C12H18O2 (P-1) by r2SCAN+rVV10 -> 2p-projected electron count per C site in the occupied bands 2.9, centre of gravity of the occupied C 2p states with respect to the top of the valence band -4.62 eV, 1s-projected electron count per H site in the occupied bands 0.7, centre of gravity of the occupied H 1s states with respect to the top of the valence band -4.82 eV, 2p-projected electron count per O site in the occupied bands 4.6, centre of gravity of the occupied O 2p states with respect to the top of the valence band -3.41 eV
Ca2ZnAsP (Cmc21) by r2SCAN shifted to the HSE06 gap -> calculated E_onset − Eg 0.33 eV, direct-transition absorption onset at α = 10 × 10⁴ cm⁻¹ 2.80 eV, direct contribution to the absorption coefficient at 589 nm 2.8 per μm, ideal solar cell efficiency for a 0.5 μm thick absorber with direct absorption only 18.9 %